First-principles data

With MACE-MPA-0 (machine-learned potential), we obtain for Bi4 Cu1 Pd3 Sr2 in P-4m2 a volume per atom of 25.9 Å³/atom.

Calculations on Cu1 Fe3 Pt4 in P4/mmm with DFT-r2SCAN yield a ΔH_f of -0.31 eV per atom.

With DFT-HSE06, we obtain for Ca1 Cd1 H1 P1 in P63mc ((0001)-plane biaxial strain: +2%, cell clamped out of plane) (remark: doubtful) an electron band mass of 0.46 m0.

With DFT-r2SCAN, we obtain for In1 N4 Sc3 in C2/c a calculated minimum vertical band gap of 1.524 eV.